crystal, functional, remark, result
Ni2In3 on Ga2AsSb(001), r²SCAN with HSE06 band edges, this method failed its lab check, n-SBH 0.05 eV; p-SBH 0.36 eV
orthorhombic Nb3B4(001)/cubic CsBr(110) interface, r²SCAN+rVV10 with HSE06 band edges, this method failed a lab check: a barrier's change between two metals on one substrate, n-SBH 1.10 eV; p-SBH 4.47 eV
InGaAs2(001)–Ni2Si interface, r²SCAN with HSE06 band edges, this method failed a lab check: a barrier's change between two contacts on one III–V crystal; this method failed a lab check: a barrier's change between two nitrides or other such compounds on Si or Ge, n-SBH -0.04 eV; p-SBH 0.56 eV
Cu3Au(111)/ML HfSe2, r²SCAN+rVV10 with HSE06 band edges, "this method failed a lab check: a barrier's change between two contacts, against spectra", n-SBH 0.195 eV; p-SBH 0.941 eV
amorphous Sr0.3Be0.7O gate dielectric on GaN, r²SCAN with hybrid band edges, a learned potential made the glass; this method failed a lab check: barrier for electrons, CBO (Sr0.3Be0.7O relative to GaN) 1.837 eV
hexagonal WN(0001)/monoclinic ScNbO4(110) interface, r²SCAN+rVV10 with HSE06 band edges, this method failed a lab check: a barrier's change between two metals on one substrate, n-SBH 0.78 eV; p-SBH 4.36 eV
Sn(100)/ML antimonene, r²SCAN+rVV10 with HSE06 band edges, "this method failed a lab check: a barrier's change between two contacts, against spectra", n-SBH 0.72 eV; p-SBH 0.75 eV
H-terminated diamond(100)–Ta2Ni interface, r²SCAN with HSE06 band edges, this method failed its lab check, n-SBH 4.40 eV; p-SBH 0.90 eV
amorphous Al0.5Zr0.5O1.5N0.17 on 4H-SiC, r²SCAN with hybrid band edges, a learned potential made the glass; this method failed a lab check: barrier for electrons, CBO (Al0.5Zr0.5O1.5N0.17 relative to 4H-SiC) 0.408 eV
P63/mmc RhTe(10-10) on F-43m GaAs(110), r²SCAN+rVV10 with HSE06 band edges, this method failed a lab check: a barrier's change between two metals on one substrate, n-SBH 0.70 eV; p-SBH 0.61 eV
6H-SiC(000-1)–TiH2 interface, r²SCAN with HSE06 band edges, this method failed its lab check, n-SBH -0.09 eV; p-SBH 3.00 eV
Ge(110)–ZrB2 interface, r²SCAN with HSE06 band edges, this method failed its lab check, n-SBH 0.40 eV; p-SBH 0.25 eV